Na2LiN3O6 in Imm2, orthorhombic by r2SCAN => mean electron effective mass 3.83 m_e
CdCl2 in R-3m, rhombohedral, 2D form, 1-layer-thick film by r2SCAN+D3(BJ) => mean electron effective mass 0.47 m_e